Simulation summary

When a (10$\bar{1}$0)-oriented film of ZnO (roughly 14 Å in thickness, outermost Zn sites occupied by Cd) is calculated with r²SCAN, the ionization energy is 5.10 eV.